DFT results

According to r2SCAN ΔSCF, an In atom (with a share of the trapped electrons; neighbours O at 2.16, 2.18, 2.18 and 2.25 Å; nearest metal In at 2.89 Å; 2.48 Å from the defect) at an O vacancy holding one H (charge -1; as H on metal; the missing O was bonded to 1 In and 2 Ga; nearest metals Ga at 1.7 Å, Ga at 1.8 Å, In at 2.5 Å, Ga at 3.4 Å and Zn at 3.4 Å) in a-InGaZnO4 cooled at a rate of 270 × 10¹² K/s (remark: not checked against measurements; a learned potential made the glass; metals trap two of the electrons, and in HSE06 such forms are almost never as stable as charge +1; includes a lasting rearrangement of the glass; without the cell's charged background, about 0.2 eV higher per unit of positive charge) has a ΔBE(In 3d) relative to the In mean in the defect-free film of 0.30 eV.